GGA-PBEsol predicts that AlGaInP₂Sb (Cm, no. 8) has a polycrystalline longitudinal sound velocity of 4.898 km s⁻¹, a v_t (polycrystal) of 2.708 km s⁻¹ and a Debye temperature from elastic constants of 308.7 K.